monoclinic TaTiVZrS8 in P2/m, no. 10 was studied in vdW-DF2, where its net spin moment equals 0.15 μ_B/atom.
Within HSE12s, triclinic C12H12N2S2 in P-1, no. 2 (P = 3 GPa) is found to have an average electron effective mass of 0.95 m_e.
Within GGA-PBEsol, LuLiSn2 in P4/nmm is found to have a lowest zone-center optical phonon frequency (negative if imaginary) of 48.72 cm^-1.
Within GGA-PBEsol, MgMnGe in P4/nmm is found to have a lowest zone-center optical phonon frequency (negative if imaginary) of 127.1 cm^-1.
Within GGA-PBEsol, monoclinic La5Ga4 in C2/m, no. 12 is found to have a ΔEf of -0.52 eV/atom.
tetragonal Mg2PbZn2Te5 in I-4m2, no. 119 (cell parameters taken from Mg2CdZn2Te5) was studied in r²SCAN, where its theoretical minimum direct energy gap equals 1.875 eV.
Within HSE06, pyrite-type GeN2 in Pa-3 is found to have a theoretical minimum direct energy gap of 4.395 eV and a median photon energy of the optical transitions of 10.12 eV.
15R-zinc sulfide was studied in HSE06, where its theoretical minimum direct energy gap equals 3.413 eV. As measured, ZnS (β, F-43m) has a band gap of 3.6 eV (0 K).
Within r²SCAN, rhombohedral MnFeCo4Ga2 in R3m, no. 160 (R3m atomic arrangement with 75% mixed pairs) is found to have a net spin moment of 1.24 μ_B/atom.
C2H6Br2SSe in P21/c (at 1.5 GPa) was studied in r²SCAN+D3(BJ), where its longest center-to-vertex distance in the C coordination polyhedron equals 1.090 Å and its dilatation ΔV/V equals -9.183 %.
Within SevenNet-0 (machine-learned potential), monoclinic Hf2CoGe in P2_1/m, no. 11 (remark: doubtful: it relaxed to a cell whose proportions differ from the given one's by over 8%) is found to have a lowest zone-center optical phonon frequency (negative if imaginary) of 66.91 cm^-1.
monoclinic SrPb5Te6 in C2/m, no. 12 was studied in GGA-PBEsol, where its hole effective mass mh* harmonically averaged over directions equals 0.193 m_e.